First-principles data

Q: What does PET-OMAD-S+D3(BJ) (machine-learned potential) give for monoclinic La2LiO6Ta (No. 14) (sheared by +3.6% between the [100] and [010] axes)?
A: The energy relative to the unstrained cell is 2.561 meV/atom and the shear stress is 1.772 GPa.

Q: What does GGA-PBEsol give for tetragonal CuFeTi2 (No. 123)?
A: The energy of formation is -0.25 eV/atom.

Q: What does GW (G₀W₀@PBE) give for hexagonal zinc selenide (No. 186) (at the lattice parameters of ZnS)?
A: The theoretical band gap is 2.97 eV.
Experimentally, unstrained ZnSe (zincblende, F-43m) has a band gap of 2.7 eV (298 K).

Task: estimate the HSE06 hybrid DFT result for orthorhombic Hf2NZr (No. 65).
Answer: density of states within about 0.2 eV of the Fermi level 0.311 states/eV per atom, mean Fermi velocity 5.147 10⁵ m/s, shear modulus (Hill average) 81.42 GPa, Young's modulus (Hill average) 205.9 GPa, Poisson's ratio (Hill average) 0.264 and longitudinal speed of sound in a polycrystal 4.845 km/s

Task: estimate the revTPSS result for orthorhombic W3Zr (No. 71).
Answer: density of states within about 0.2 eV of the Fermi level 0.668 states/eV per atom and mean Fermi velocity 5.154 10⁵ m/s

Q: What does HSE06+BSE give for hexagonal xenon (No. 194) (at 2 GPa)?
A: The binding energy of the lowest direct exciton is 0.751 eV, the energy of the lowest bright exciton is 6.778 eV and the refractive index at 589 nm with excitons is 1.789.
In the lab, Xe (solid, Fm-3m) at ambient pressure shows an exciton binding energy of 1 eV (single crystal, n=1 Frenkel exciton) and a refractive index of 1.443 (at 546.1 nm, solid at the triple point).

Q: What does GGA-PBEsol give for tetragonal MgRhRuZr (No. 111) (remark: doubtful)?
A: The energy relative to the F-43m order is 13.47 meV/atom.

Task: estimate the PET-OMat-S (machine-learned potential) result for tetragonal La5Se4Y (No. 87) (remark: without LO-TO splitting).
Answer: top optical phonon 171 cm-1

Q: What does PBEsol+SOC give for hexagonal CoNi5 (No. 189)?
A: The theoretical band gap is 0.00 eV.

Task: estimate the optPBE-vdW result for rhombohedral CuPdSn6 (No. 148) (at the lattice parameters of PdAuSn6).
Answer: theoretical band gap 0.00 eV

Q: What does HSE06+BSE give for tetragonal C2HgN2 (No. 122) (sheared by +4.5% between the [110] and [001] axes)?
A: The binding energy of the lowest direct exciton is 1.573 eV, the energy of the lowest bright exciton is 5.123 eV and the refractive index at 589 nm with excitons is 1.740.
Measurements on unstrained C2HgN2 (tetragonal, I-42d) find a refractive index of 1.645 (at 589 nm, single value for anisotropic crystal).

Task: estimate the r²SCAN+D3(BJ) result for trigonal Se2Te4Zr3 (No. 164) ((0001) biaxial strain, ε = -0.75%).
Answer: density of states within about 0.2 eV of the Fermi level 0.250 states/eV per atom, energy relative to the unstrained cell 1.087 meV/atom and mean in-plane stress, positive in tension -0.708 GPa

Task: estimate the N12-SX result for CaPt2GaPb (P4/nmm).
Answer: theoretical band gap 0.00 eV

Task: estimate the GGA-PBEsol result for Pt5Ag (P4/mmm) (-0.8% biaxial strain in the (100) plane).
Answer: volume 15.1 Å³/atom

Task: estimate the WC result for a sheet of WMoS3Se (+1% uniaxial strain in its plane, at right angles to a shortest lattice vector) (remark: doubtful).
Answer: hole mass (harmonic mean over directions) 3.042 m_e

Q: What does SevenNet-0 (machine-learned potential) give for rhombohedral BaN2Zr (No. 166)?
A: The energy of formation is -1.12 eV/atom.

Task: estimate the PET-OMat-S (machine-learned potential) result for tetragonal Fe3Ni12Pt (No. 123).
Answer: bulk modulus 182 GPa

Task: estimate the r2SCAN meta-GGA result for NiPd4In (Cmmm).
Answer: longest distance from Pd to its first shell of neighbours 2.834 Å

Q: What does r2SCAN meta-GGA give for rhombohedral C2NiO6Pb (No. 166)?
A: The volume is 11.5 Å³/atom.

Task: estimate the r2SCAN meta-GGA result for ScAgHfS4 (Imma) (-2% uniaxial strain along [010]).
Answer: energy relative to the unstrained cell 1.871 meV/atom and uniaxial stress, positive in tension -1.339 GPa

Task: estimate the MACE-MPA-0 (machine-learned potential) result for monoclinic NbRu2Ta3 (No. 12).
Answer: volume 16.6 Å³/atom

Q: What does MACE-MPA-0 (machine-learned potential) give for monoclinic Ge8S5SeTe2 (No. 10)?
A: The lowest optical phonon at the zone centre (negative if imaginary) is -105.9 cm⁻¹.

Q: What does HSE06 hybrid DFT give for tetragonal AgC2Rb (No. 123)?
A: The energy of formation is 0.34 eV/atom.

Task: estimate the PET-OMat-S (machine-learned potential) result for cubic BiF6Tl (No. 225) (-2.4% [001] uniaxial strain).
Answer: volume 21.8 Å³/atom